DFT results

Q: What does LDA on r2SCAN+rVV10 geometries give for a polar o-phase (Pca21) Hf0.5Zr0.5O2 (011) film with 8 layers of metal ions and vacuum on both sides (polar axis c, Hf and Zr in alternate planes, with 1 × (O added as a peroxide) on each face per 37 Å² cell, faces named by its polarization as cut) (remark: not checked against measurements; the film left that phase as it relaxed, and what it became depends on the search; the bare film is only metastable)?
A: The surface peroxide formation energy E_f per extra O atom (bare slab reference, O2 reservoir, negative if favorable) is -1.148 eV.